First-principles data

| Compound | Symmetry | Case | Method | Energy of formation [eV] |
|---|---|---|---|---|
| Ge$_{5}$S$_{2}$Se$_{2}$Te | R3m | neutral Se$_\text{S}$ center (site 1 of 2), supercell size: 40 atoms, reference: pure elements | PET-OMat-S (machine-learned potential) | 0.0 |